DFT results

- tetragonal UNi2As2 [P4/nmm]: DFT (r2SCAN) mean Bader basin volume (U) 20.4 Å³, mean Bader basin volume (Ni) 12.4 Å³, mean Bader basin volume (As) 17.8 Å³